Computed values

MgNiF4 (space group Cmmm) by HSEsol (remark: doubtful) -> calculated widest gap near the Fermi level 5.851 eV
Al5InP3As3 (space group Cm, #8) by HSE06 hybrid DFT -> calculated widest gap near the Fermi level 1.944 eV, calculated gap between filled and empty levels 1.944 eV